Simulation summary

Within HSE06, a substitutional Hf atom in diamond (C) (charge -1, spin 1/2, about D2d symmetry, nucleus: C with 4 C at 1.54 to 1.57 Å, 2.96 Å from the atom with the most spin, mean of 8 alike) is found to have a carbon-13 contact hyperfine coupling of 8.40 MHz, a b(¹³C) (where A∥ = a + 2b) of 0.36 MHz, a N↑ − N↓ in the atom's Voronoi cell of 0.010 electrons and a Ns↑ − Ns↓ in the atom's PAW sphere of 0.001 electrons. Within PBEsol on HSE06 geometries, interstitial Mo in 4H-SiC (P63mc) (4H polytype, charge +3, spin 3/2, about C3v symmetry, nucleus: C with 4 Si at 1.76 to 1.89 Å, 4.02 Å from the atom with the most spin, mean of 3 alike) (remark: the ground state is unsure) is found to have a carbon-13 contact hyperfine coupling of 2.98 MHz, a b(¹³C) (where A∥ = a + 2b) of 1.04 MHz and a N↑ − N↓ in the atom's Voronoi cell of 0.027 electrons.